Simulation summary

DFT-PBEsol run on LiNbS₂ (P3m1, #156) finished: energy of formation = -1.21 eV per atom
MACE-MPA-0 (machine-learned potential) run on ZrGeSiN₄ (Pm, #6) finished: lowest optical phonon at the zone centre (negative if imaginary) = 65.08 cm⁻¹
SevenNet-l3i5 (machine-learned potential) run on YGaO₃ (C2/m, #12) finished: lowest optical phonon at the zone centre (negative if imaginary) = 85.49 cm⁻¹
DFT-r2SCAN run on MgZnSi2As4 (I-4), -2.4% uniaxial strain along [110] finished: volume = 22.2 Å³ per atom
DFT-PBE run on hexagonal close-packed lanthanum, biaxially strained by +1% in the (0001) plane (remark: doubtful) finished: energy relative to the unstrained cell = 1.040 meV/atom
DFT (LDA) run on ordered MoS₀.₅Te₁.₅ (P3̄m1, #164) (remark: doubtful: it includes the strain energy of another functional's geometry) finished: energy of formation = -0.39 eV per atom
LDA+U run on Li₄CuMnO₄ (P2/m, #10) finished: net moment = 0.51 μB per atom
PBE+D3(BJ) run on bismuth selenide (Pnma, #62) finished: calculated smallest direct gap = 0.910 eV [lab value: Bi2Se3 (tetradymite, R-3m): band gap 0.27 eV (298 K)]